formula	space group	system	theory	remark	formation energy E_f [eV]
NiTa	P4/mmm	neutral vacancy on the Ni sublattice (V_{Ni}), Ni-rich environment, 32 atoms per supercell	PBEsol	-	2.36
In₂Se₅	I4/m	neutral vacancy on the Se sublattice (V_{Se}) (4-fold site), In-rich environment, 28 atoms per supercell	r²SCAN	-	1.20
chalcopyrite Ga₀.₅Al₀.₅As	-	neutral Ga-on-As antisite defect (Ga_{As}), 40-site supercell, all Δμ = 0 relative to the elemental phases	rMS-RPBEl	doubtful: it includes the strain energy of another functional's geometry	2.92
HfCuKS₃	Cmcm	neutral Cu-on-Hf antisite defect (Cu_{Hf}), 36-site supercell, all Δμ = 0 relative to the elemental phases	r2SCAN+rVV10	-	6.63
ordered In₀.₅Al₀.₅P₀.₂₅As₀.₇₅	P3m1	neutral As-on-In antisite defect (As_{In}) (site 2 of 2), 32-site supercell, all Δμ = 0 relative to the elemental phases	mBEEF	-	1.64
Mo₂NbTi	Fm3̄m	neutral Mo-on-Nb antisite defect (Mo_{Nb}), 32-site supercell, all Δμ = 0 relative to the elemental phases	r²SCAN	-	-0.14
Mo₅Ta₃	P4/mmm	neutral Ta-on-Mo antisite defect (Ta_{Mo}) (next to 8 Mo), Ta-rich environment, 32 atoms per supercell	PBEsol	-	-0.48
CuIrSc₂	P4/mmm	neutral vacancy on the Cu sublattice (V_{Cu}), 32-site supercell, all Δμ = 0 relative to the elemental phases	r²SCAN	-	0.71
In₅CuSe₈	C2	neutral Li at an interstitial site (Liᵢ), 28-site supercell, all Δμ = 0 relative to the elemental phases	r²SCAN	doubtful: it includes the strain energy of another functional's geometry	-0.30
Sn₂Ga₃PtCa₃	P31m	neutral vacancy on the Sn sublattice (V_{Sn}), 27-site supercell, all Δμ = 0 relative to the elemental phases	r²SCAN	-	0.90
TiZr₂C₃	I4/mmm	neutral vacancy on the Ti sublattice (V_{Ti}), 30-site supercell, all Δμ = 0 relative to the elemental phases	r²SCAN	-	8.74
Sr3Pd8Au	C2/m	neutral Sr vacancy (16-fold site), 36-atom cell, from the pure elements	HSE06	doubtful: it includes the strain energy of another functional's geometry	3.14